Computed values

We ran r2SCAN+rVV10 on a substitutional Br impurity at the S site (BrS) (site 2 of 5) in S5TaTe3W3 [Pm, no. 6] (substitution level 1/10) and found that its DOS within ~0.4 eV of EF is 0.298 states/eV per atom.

When a neutral Pt monovacancy (VPt) in MgPdPtTi [F-43m, no. 216] (simulation box of 32 atoms) is calculated with r2SCAN+rVV10+SOC, the DOS within ~0.4 eV of EF is 0.681 states/eV per atom.

When LaCu6Si2 [P4/mmm] is calculated with r²SCAN, the DOS within ~0.4 eV of EF is 0.349 states/eV per atom.

When γ-N3Nb4 is calculated with HSEsol, the DOS within ~0.4 eV of EF is 0.317 states/eV per atom.

When Bi2CaNbO8 [Cmmm, no. 65] is calculated with vdW-DF-cx, the DOS within ~0.4 eV of EF is 0.163 states/eV per atom.

We ran LDA on CdBiSb [P1] and found that its DOS within ~0.4 eV of EF is 0.397 states/eV per atom.

When neutral In on the Ag site (InAg) in ordered Sc2AgIn0.5Al0.5 [R-3m, no. 166] (simulation box of 32 atoms) is calculated with HISS, the DOS within ~0.4 eV of EF is 0.445 states/eV per atom.

We ran HSE06 on La4AgZn3 [P4/mmm] and found that its DOS within ~0.4 eV of EF is 0.778 states/eV per atom.

We ran PBEsol on Ge2Rh4Y [P42/mnm, no. 136] and found that its DOS within ~0.4 eV of EF is 0.676 states/eV per atom, its modulus of rigidity (Hill average) is 65.44 GPa, its modulus of elasticity (Hill average) is 176.4 GPa, its elastic stiffness constant C11 is 233.5 GPa, its elastic stiffness constant C12 is 183.9 GPa and its elastic stiffness constant C13 is 149.7 GPa.

When a neutral Ta monovacancy (VTa) (14-fold site) in Ni2Ta3 [I4/mmm, no. 139] (simulation box of 25 atoms) is calculated with r²SCAN, the DOS within ~0.4 eV of EF is 0.758 states/eV per atom.

We ran HSE06 on Mo substituting for Hf in Hf2ZrTiN4 [R-3m] (1 in 8) and found that its DOS within ~0.4 eV of EF is 0.271 states/eV per atom.

When C2TiW [P31m, no. 157] is calculated with HISS, the DOS within ~0.4 eV of EF is 0.274 states/eV per atom.

We ran r2SCAN+D3(BJ)-ATM on δ′-NTi2 and found that its DOS within ~0.4 eV of EF is 0.450 states/eV per atom.

When a substitutional Bi impurity at the Sn site (BiSn) (site 2 of 3) in Sn5Te7 [P-3m1, no. 164] (substitution level 1/15) is calculated with HSE12s, the DOS within ~0.4 eV of EF is 0.432 states/eV per atom.

We ran rVV10 on a neutral W-on-Nb antisite (site 2 of 2) in NbWS4 [R3m] (36-atom cell) and found that its DOS within ~0.4 eV of EF is 0.351 states/eV per atom.

When Au2Cu4PdSn5 [P3m1, no. 156] is calculated with r²SCAN, the DOS within ~0.4 eV of EF is 0.393 states/eV per atom.

When PdTaTe5 [Cmcm, no. 63] is calculated with TASK, the DOS within ~0.4 eV of EF is 0.277 states/eV per atom.

We ran r²SCAN on a neutral vanadium monovacancy (v_V) in F4LiV [Cmmm, no. 65] (simulation box of 24 atoms) and found that its DOS within ~0.4 eV of EF is 0.351 states/eV per atom, its spin polarization P close to the Fermi level is 49.01 %, its net spin magnetisation per cell is 3.067 μB and its maximum site-projected spin moment is 1.391 μB.

We ran r²SCAN on Cr2CuPt9 [P4/mmm, no. 123] and found that its DOS within ~0.4 eV of EF is 1.035 states/eV per atom, its spin polarization P close to the Fermi level is 33.52 % and its maximum site-projected spin moment is 3.105 μB.

When In2Se [P63/mmc, no. 194] is calculated with AM05, the DOS within ~0.4 eV of EF is 0.303 states/eV per atom.

When a substitutional Bi impurity at the Sb site (BiSb) (next to 2 B) in BIn2Sb3 [I-4m2, no. 119] (substitution level 1/15) is calculated with PBEsol, the DOS within ~0.4 eV of EF is 0.191 states/eV per atom.

When Mo substituting for Ta in MgSc2TaN4 [P2/m] (1 in 4) is calculated with PBEsol, the DOS within ~0.4 eV of EF is 0.176 states/eV per atom.

We ran r2SCAN+SOC on a substitutional Ti impurity at the Sc site (TiSc) (11-fold site) in P2RuSc6 [P31m, no. 157] (substitution level 1/18) and found that its DOS within ~0.4 eV of EF is 0.876 states/eV per atom.

We ran r²SCAN on TiAgZn2 [P4/mmm] and found that its DOS within ~0.4 eV of EF is 0.686 states/eV per atom.